| Crystal | System | Theory | Remark | Eb/n relative to isolated adatoms (positive = attractive) [eV] | Energy per metal atom referenced to the bulk phase of the metal [eV] |
|---|---|---|---|---|---|
| a 2-atom Rh cluster on Si(111), with one H on each top Si atom | lowest form found, including any reaction with the surface | r2SCAN+rVV10 | this method missed its lab check; an atom lies within the surface; the lowest form lies wholly beneath the top layer; it reacts with the surface, and a lower structure may well be missing | 0.34 | 0.82 |